Computed values

LDA predicts that SnO2 (space group P3121) has a ΔEf of -1.48 eV per atom. Experiment gives SnO2 (rutile, P42/mnm) a formation enthalpy of -138.8 kcal/mol. BLYP predicts that Ti4Pt3CoSi8 (space group Pm) (remark: doubtful: it includes the strain energy of another functional's geometry) has a ΔEf of -0.30 eV per atom. PBE gives Ti2Co3Ag (space group R-3m) a ΔEf of 0.00 eV per atom. SCAN gives Hf3W3C5 (space group Cm) (remark: doubtful: it includes the strain energy of another functional's geometry) a ΔEf of -0.49 eV per atom. PBEsol gives LiCd5O3F5 (space group R3m) a ΔEf of -1.71 eV per atom. PBEsol gives Pb3HfTi2O9 (space group P4mm) (remark: doubtful: it includes the strain energy of another functional's geometry) a ΔEf of -2.40 eV per atom. SevenNet-0 (machine-learned potential) predicts that Ca2BiNbO6 (space group Amm2) has a ΔEf of -2.41 eV per atom. optB88-vdW gives TiSiO4 (space group F-43m) (remark: doubtful: it includes the strain energy of another functional's geometry) a ΔEf of -3.00 eV per atom. PBEsol predicts that La2NiZnSb4 (space group P-4m2) has a ΔEf of -0.75 eV per atom. MACE-MPA-0 (machine-learned potential) predicts that Ba2RuTaO6 (space group P4/mmm) has a ΔEf of -2.55 eV per atom. PBE+D3(BJ) predicts that InGaCuO4 (space group R3m) (remark: doubtful: it includes the strain energy of another functional's geometry) has a ΔEf of -1.36 eV per atom. LDA predicts that PbSnSTe (space group R3m) has a ΔEf of -0.42 eV per atom. vdW-DF-cx predicts that ordered SnS1.25Se0.75 (space group Pm) (remark: doubtful: it includes the strain energy of another functional's geometry) has a ΔEf of -0.48 eV per atom. PBE+U predicts that KCrW2O8 (space group C2/m) has a ΔEf of -2.22 eV per atom. LDA gives HgS (space group P3121) (remark: doubtful: it includes the strain energy of another functional's geometry) a ΔEf of -0.19 eV per atom. Experimentally, it has a formation enthalpy of -58.2 kJ/mol (α (cinnabar), 298 K). SevenNet-0 (machine-learned potential) predicts that Mn3GaN (space group Pm-3m) has a ΔEf of -0.33 eV per atom. SevenNet-l3i5 (machine-learned potential) gives ordered Sn0.5Ge0.25Si0.25 (space group R3m) a ΔEf of 0.12 eV per atom. SevenNet-0 (machine-learned potential) gives Sr2HfTiO6 (space group Pmm2) a ΔEf of -3.28 eV per atom. LDA gives InSeBr (space group Pnma) (remark: doubtful: it includes the strain energy of another functional's geometry) a ΔEf of -0.70 eV per atom. PBE+U gives Mn2Zr2O7 (space group Ima2) a ΔEf of -2.70 eV per atom. PET-OMat-S (machine-learned potential) gives CaMg4Yb (space group P-6m2) a ΔEf of -0.05 eV per atom. PBE+D3(BJ) gives NbTa2ReS8 (space group P3m1) a ΔEf of -0.98 eV per atom. TPSS gives Sc4InYN6 (space group Cm) (remark: doubtful: it includes the strain energy of another functional's geometry) a ΔEf of -1.57 eV per atom. r2SCAN gives cubic PbTiO3 (space group Pm-3m) a ΔEf of -2.52 eV per atom. Experiment gives PbTiO3 (macedonite, P4mm) a formation enthalpy of -1198.7 kJ/mol (298.15 K).